* 4H-SiC (P63mc), Li on C's site, 4H polytype, quasi-cubic (k) C site, charge +3, Li relaxed off the site, like an interstitial beside a vacancy, no free-carrier scattering, averaged over directions: PBEsol (partly with r2SCAN force constants) + T-matrix and Boltzmann transport (remark: the same calculation in r2SCAN missed its lab check on dopants that give free carriers; the defect's scattering is probably a little low; from a small supercell, whose images affect the defect strongly) lattice thermal conductivity κL (300 K, 1e17 defects/cm³) 423 W/m·K, κph (T = 300 K, n_def = 1 × 10¹⁸ cm⁻³) 402 W/m·K, lattice thermal conductivity at 300 K for a defect concentration of 1 × 10¹⁹ cm⁻³ 309 W/m·K, lattice thermal conductivity κL (300 K, 1e20 defects/cm³) 155 W/m·K
* bixbyite In2O3, N_O, q = +3, spin moment 2 μB, N relaxed off-site, without phonon-carrier scattering: PBEsol (partly with r2SCAN force constants) + T-matrix and Boltzmann transport (remark: the same calculation in r2SCAN missed its lab check on dopants that give free carriers; the defect's scattering is probably a little low; leaves out scattering by the defect's spin or reorientation; rough, as it's largely extrapolated to long waves; rough, as an atom is too loosely held to be harmonic) phononic thermal conductivity at 300 K with 1 × 10²¹ defects per cubic centimetre 3.45 W/m·K
* alpha-Al2O3, Au_Al, 1×10²⁰ cm⁻³ of defects in the +2 charge state, neglecting phonon-carrier scattering: PBEsol (partly with r2SCAN force constants) + T-matrix and Boltzmann transport (remark: the same calculation in r2SCAN missed its lab check on dopants that give free carriers; the defect's scattering is probably a little low; may not be converged in the phonon mesh) κL (⊥ c, 300 K) 23.2 W/m·K, c-axis lattice thermal conductivity κL at 300 K 23.5 W/m·K
* monoclinic HfO2, V_O, orientation-averaged, tetracoordinated oxygen site, charge-neutral, 1×10²⁶ defects/m³: r2SCAN + T-matrix and Boltzmann transport (remark: this method missed its lab check; the host's anharmonic force constants fit less well than usual; a lower structure may have been missed; this charge state may not be the stable one) kL (T = 300 K, boundary scattering length 20 nm) 5.18 W/m·K, kL (T = 300 K, boundary scattering length 100 nm) 7.99 W/m·K, kL (T = 300 K, boundary scattering length 1000 nm) 11.0 W/m·K
* ZnInGaO4 (R3m), Ca on In's site, ordered model, charge -1, no free-carrier scattering, 1e20 defects/cm³, averaged over directions: HSE06 (partly with r2SCAN force constants) + T-matrix and Boltzmann transport (remark: the same calculation in r2SCAN missed its lab check on dopants that give free carriers; the defect's scattering is probably a little low; the real, disordered material conducts heat much less well) kL (T = 300 K, boundary scattering length 20 nm) 5.57 W/m·K, kL (T = 300 K, boundary scattering length 100 nm) 9.93 W/m·K, kL (T = 300 K, boundary scattering length 1000 nm) 16.8 W/m·K
* wurtzite AlN, Ta_i, q = +5, without phonon-carrier scattering, orientational average: r2SCAN + T-matrix and Boltzmann transport (remark: this method missed its lab check on dopants that give free carriers; the defect's scattering is probably a little low; rough, as it's largely extrapolated to long waves) phononic thermal conductivity at 300 K with 1 × 10²¹ defects per cubic centimetre 18.4 W/m·K
* zinc-blende BP (F-43m), interstitial Si, charge +2, no free-carrier scattering, 1e20 defects/cm³: PBEsol (partly with r2SCAN force constants) + T-matrix and Boltzmann transport (remark: the same calculation in r2SCAN missed its lab check on dopants that give free carriers; from a small supercell, whose images affect the defect strongly; the force constants are rough) kL (T = 300 K, boundary scattering length 20 nm) 24.5 W/m·K, kL (T = 300 K, boundary scattering length 100 nm) 51.6 W/m·K, kL (T = 300 K, boundary scattering length 1000 nm) 97.2 W/m·K